First-principles data

trigonal Mn2O3Sr in P-3m1 by r²SCAN+U, Reuss's bound at 300 K -> Reuss bound on the bulk modulus at T = 300 K calculated with r²SCAN+U 123.5 GPa